DFT results

DFT-HSE06 run on LiMnSb (P4/nmm) finished: calculated smallest direct band-gap energy E_g,dir = 1.85 eV
DFT-HSE06 run on hexagonal NaLi2F3 (P-62m, no. 189) finished: calculated smallest direct band-gap energy E_g,dir = 8.36 eV
DFT-r2SCAN run on tetragonal KSn2Ta3O10 (P4/mmm, no. 123) finished: calculated smallest direct band-gap energy E_g,dir = 2.85 eV
r²SCAN+rVV10 run on monoclinic BaTeI (P21/c, no. 14) finished: calculated smallest direct band-gap energy E_g,dir = 1.33 eV